DFT results

| crystal | space group | case | functional | result | observed |
|---|---|---|---|---|---|
| rock salt TiN | - | compare: elements | BEEF-vdW | E_f (BEEF-vdW) -1.641 eV/atom; σ(ΔEf) over the BEEF-vdW ensemble 0.229 eV/atom | formation enthalpy = -337.86 kJ/mol (298 K) |
| Ca2Rh3O7 | C2/m, #12 | - | r2SCAN meta-GGA | theoretical density 6.30 g cm⁻³; energy relative to the most stable decomposition products 56 meV per atom; cohesive energy 5.08 eV/atom; Fermi-level density of states 0.04 per eV per atom | - |